Simulation summary

BaLaAuS3 (space group Cmcm) | DFT (PBEsol) | polycrystalline transverse sound velocity: 1.752 km s⁻¹ | ΘD (elastic): 200.5 K
In3Al3P5Bi (space group Cm) | DFT (PBEsol) | polycrystalline transverse sound velocity: 2.695 km s⁻¹ | ΘD (elastic): 308.4 K